bare Mo(110) versus amorphous Ta2O5 with 4.7 OH per nm², initial uptake of Mo(C6H6)2 with no inhibitor, precursor at 10 Pa by transition-state theory on rev-vdW-DF2//r²SCAN+rVV10 (no better than guessing on published processes) (remark: this method missed its lab check on sticking probabilities; first steps on ideal surfaces, not a film's selectivity; one patch of a glass that a learned potential made; the slab has a lower form; this approach missed its lab check on selectivity; uptake on Mo(110) may be too high; uptake on Ta2O5 may be too low) → log10[uptake rate on Mo(110) / uptake rate on Ta2O5] at 150 °C 8.1